LAK gives N on O's site in a stack of monoclinic HfO2(010) between Mo(110) electrodes (7.1 Å from the electrode's outer plane at interface 1, in the monoclinic HfO2, at a site bonded to 3 Hf, 9.4×10¹³ per cm²) (remark: one site in one model) a charge state at the electrode Fermi level of -1 e, a Bader charge transfer from defect to electrode, in electrons gained by the electrode of -0.25 and a Bader charge on N of -1.72 e.

LAK predicts that interstitial O atom in a TiN(001)/amorphous Ta₂O₅/TiN(001) structure with 5.2 O/nm² added (at interface 1, 8.7 Å from the electrode's outer plane, in amorphous Ta₂O₅, 8.6×10¹³ per cm²) (remark: one site in one model) has a charge state at the electrode Fermi level of -2 e, a Bader charge transfer from defect to electrode, in electrons gained by the electrode of -0.52 and a Bader charge on O of -1.33 e.